Calculated properties

We ran rVV10 on C₆Br₄F₈N₂O₆ [P1̄] and found that its average electron effective mass is 1.78 mₑ.